Calculated properties

crystal & symmetry & functional & result \\
\hline
KMg2ScSe2S2 & P-3m1 & DFT-r2SCAN & density 3.02 g/cm³; energy above competing phases 57 meV/atom; cohesive energy 4.13 eV/atom \\
CsLiBe2I4Br2 & P1, triclinic & r²SCAN+rVV10 & density 4.10 g/cm³; cohesive energy 3.07 eV/atom \\